DFT results

Task: estimate the r²SCAN+rVV10 result for the reaction ZnEt* → Zn* + Et* (further dissociation; following ZnEt2 → ZnEt* + Et*; the grafted Zn is bonded to two O of the surface) on bare anatase TiO2(101) (1.16 nm² cell).
Answer: formed C-Ti bond length in the final state (FS) 2.12 Å